OH/H-terminated Si(100)-(2×1) (one of each per dimer, all OH on the same side of the dimer row), band of the N-C stretch of CH3 bonded to N (mixed with the C-C stretch of CH3 bonded to C; the lower in wavenumber of 2 such; 3 modes per cell) at the reacting site after the step O-H* + Hf(NEtMe)4 → O-Hf(NEtMe)3* + HNEtMe, A_cell = 1.2 nm² by r2SCAN+rVV10 (remark: the product may have lower forms) → ω_harm (intensity-weighted mean) 1007 cm^-1
hydroxylated (101) face of α-cristobalite SiO2 with 4.9 OH nm⁻² present as single silanols, loss peak (mostly the O-H stretch of OH bonded to Hf; the lower in wavenumber of 2 such) in the infrared difference spectrum (after less before, reacting groups only, field normal to the surface, 20 cm-1 line width) of the step Hf-O-H* + ZrCl4 → Hf-O-ZrCl3* + HCl (earlier: HfCl4 binds at O-H and loses Cl as HCl, then H2O replaces the grafted group's Cl with OH, releasing HCl (three times)), A_cell = 1.6 nm² by r2SCAN+rVV10 (remark: such values missed their lab check in r2SCAN+rVV10; the product may have lower forms) → band position (harmonic approximation) 3805 cm^-1